[r2SCAN meta-GGA] Cu₂La₂Ge₃ (Cmcm): mean atomic volume = 20.5 Å3/atom